{"formula": "theta-aluminum oxide", "sg": "C2/m", "case": "oxygen vacancy neighboring a fluorine-for-oxygen substitution (V_O–F_O), lowest-energy configuration for each charge state", "xc": "DFT-HSE06", "remark": "the supercell may bias an open shell's anisotropy; a charge isn't stable at this strain; not checked against measurements", "transition level above the valence band top at +2% biaxial strain in the (001) plane (+1/0) [eV]": 5.773}
{"formula": "beta-silicon nitride", "sg": "P63/m", "case": "silicon on the nitrogen site neighboring an oxygen-for-nitrogen substitution (Si_N–O_N), lowest-energy configuration for each charge state", "xc": "DFT-HSE06", "remark": "the supercell may bias an open shell's anisotropy; it may have changed its form; a charge isn't stable at this strain; not checked against measurements", "transition level above the valence band top at +2% biaxial strain in the (001) plane (0/-1) [eV]": 4.254}
{"formula": "ordered Hf0.5Zr0.5O2", "sg": "Pc", "case": "carbon-for-oxygen substitution (C_O), ordered alloy, ground-state structure in each charge state", "xc": "DFT-HSE06", "remark": "a charge isn't stable at this strain; not checked against measurements", "transition level above the valence band top at +2% biaxial strain in the (001) plane (+2/-2) [eV]": 3.033}
{"formula": "4H-SiC", "sg": "P63mc", "case": "O on C's site next to O on C's site, in its lowest form at each charge", "xc": "DFT-HSE06", "remark": "a charge isn't stable at this strain; not checked against measurements", "transition level above the valence band top at +2% biaxial strain in the (001) plane (0/-1) [eV]": 3.066, "transition level above the valence band top at -1% strain under uniaxial stress along [100] in the most favourable orientation (0/-1) [eV]": 3.109, "transition level above the valence band top at +1% strain under uniaxial stress along [100] in the most favourable orientation (0/-1) [eV]": 3.184}
{"formula": "α-quartz silica", "case": "hydrogen in an interstitial position neighboring an arsenic-for-silicon substitution (H_i–As_Si), lowest-energy configuration for each charge state", "xc": "DFT-HSE06", "remark": "the pair may not be bound; it may have changed its form; not checked against measurements", "transition level above the valence band top at +2% biaxial strain in the (001) plane (0/-2) [eV]": 6.876}